Calculations on C5H12Cl2N4OZn (P-1) (at 6 GPa) with mTASK yield a calculated energy band gap of 5.66 eV.